| compound | space group | case | functional | remark | result | observed |
|---|---|---|---|---|---|---|
| MnFeTe2(10-10) surface | P-3m1 | film 7.0 angstroms in thickness | DFT (PBEsol) | - | largest on-site spin moment 3.387 μB | - |
| WMoSe4 | P-6m2 | neutral Se vacancy (next to 3 Mo), 24-atom cell, from the pure elements | DFT (PBE) | doubtful: it includes the strain energy of another functional's geometry | energy of formation 2.55 eV | - |
| InAlS2 | - | sheet | hybrid DFT (HSE06) | - | calculated energy gap 2.76 eV | - |
| beta-NiAs2 | - | Al(Ni), Al doping level: 25% | DFT (PBEsol) | - | a 4.786 angstrom; lattice parameter b 5.885 angstrom; c-axis lattice parameter 3.620 angstrom; avg. dopant–NN distance (6 neighbors) 2.535 angstrom; per-atom volume change ΔV/V_0 5.828 % | - |
| Mg2Zn2SiGeO8 | Cm | - | DFT (r2SCAN) | - | atomic volume 10.8 A^3/atom | - |
| Mo3CP2(10-10) surface | R32 | film 6.2 angstroms in thickness | DFT (r2SCAN) | - | electron work function 4.37 eV | - |
| O3-type NaCrS2 | - | - | r2SCAN+rVV10 | - | largest on-site spin moment 2.816 μB | ordered moment = 2.48 μB (for Cr, powder neutron diffraction) |
| SnSi6C7 | R3m | Ga(Si) (site 5 of 6), Ga doping level: 16.7% | GFN1-xTB (tight binding) | - | calculated largest spacing between adjacent energy levels near the Fermi level 1.433 eV; calculated HOMO-LUMO gap 0.000 eV | - |
| La2FeAlO6 | R-3 | Mg substituting for Fe, 1 in 4 | DFT (PBEsol) | - | total magnetization of the cell 4 μB; largest on-site spin moment 1.149 μB | - |
| cubic CaF2 | - | Cl(F), 1 out of 16 | HSE06@PBE | - | calculated largest spacing between adjacent energy levels near the Fermi level 8.242 eV; calculated HOMO-LUMO gap 8.242 eV | undoped CaF2 (fluorite, Fm-3m): band gap = 12.0 eV |
| PdAu(10-10) surface | R-3m | film 4.1 angstroms in thickness | revPBE | - | average DOS within approximately ±0.2 eV of the Fermi level 0.940 states/eV per atom | - |
| BeZn2S3(11-20) surface | P3m1 | film 5.5 angstroms in thickness | HSE06@PBE | - | calculated energy gap 3.56 eV | - |
| alpha-Bi2Pd(0 0 1) surface | - | film 11.2 angstroms in thickness | DFT-LDA | doubtful | average DOS within approximately ±0.2 eV of the Fermi level 0.508 states/eV per atom | - |
| Ca2TeSe | P4/mmm | - | DFT (r2SCAN) | doubtful: it includes the strain energy of another functional's geometry | enthalpy of mixing ΔH_mix from the Fm-3m end members CaSe and CaTe 48.07 meV/atom | - |
| Nb2STeSe2 | - | freestanding sheet | WC | - | average DOS within approximately ±0.4 eV of the Fermi level 0.677 states/eV per atom | - |
| In4Ga4SbAs3Bi4 | R3m | - | PET-OMAD-S (machine-learned potential) | - | E_f -0.03 eV per atom | - |